formula & symmetry & case & theory & remark & long-lived local moment along one axis from paramagnetic DMFT on the frontier bands [μ_B] \\
\hline
Dy2Mo2O7 pyrochlore & - & u: 3.1, j: 0.32, bands: r2scan, kelvin: 600 & r2SCAN+DMFT on the frontier bands at 600 K with U = 3.1 eV and J = 0.32 eV, paramagnetic & 4f moments left out & 2 \\
Li2RhO3 & C2/m & bands: r2scan, kelvin: 600 & r2SCAN+DMFT on the frontier bands at 600 K, paramagnetic & - & 1 \\